DFT results

- Ba-Cu-Zn compound BaCu₂Zn₃ (P6/mmm), (303̄1) face: r2SCAN+rVV10 work function 3.0 eV
- ZnInAsSe (Pca2₁): DFT-HSE06 calculated least direct gap 1.29 eV, calculated band gap with spin-orbit coupling 1.19 eV
- niobium arsenide (Nb₃As) (P4₂/n): DFT-r2SCAN shear modulus 68 GPa, Young's modulus 182 GPa
- ordered Hg₀.₂₅Cd₀.₇₅S (P4̄3m): r2SCAN+rVV10 (remark: no self-trapped carrier was found) hole self-trapping energy 0.00 eV
- Pb2BrCl3 (C2/m): DFT-HSE06 calculated least direct gap 4.06 eV
- Mn2CrSbO6 (R3): r2SCAN+U+rVV10 bulk modulus 170 GPa
- titanium tungsten carbide (Ti₄WC₅) (R3̄m): DFT-r2SCAN formation energy -0.8 eV per atom
- scandium tungsten oxide (Sc₆WO₁₂) (R3̄), (0001) face: DFT-r2SCAN adsorption energy of H2O on a metal or metalloid ion -0.84 eV, adsorption energy of NH3 on a metal or metalloid ion -0.81 eV, adsorption energy of H2O on a metal or metalloid ion less that of NH3 -0.03 eV
- Zr-Be-Zn compound Zr₂Be₂Zn (P4/mbm): DFT-r2SCAN formation energy -0.3 eV per atom
- La₅B₄N₉ (Pbcm): DFT-r2SCAN formation energy -1.6 eV per atom
- Zr2N2S (P63/mmc): DFT-HSE06 magnetic moment 0.0 μB per atom
- zinc tin oxide (ZnSn₂O₅) (Cmcm), substitutional titanium impurity at the tin site: the study of a defect (r2SCAN, against HSE06's band edges) defect's formation energy in mid-gap, under the growth that favours it -0.01 eV, defect's formation energy in mid-gap on its cheapest site, under the growth that favours it -0.01 eV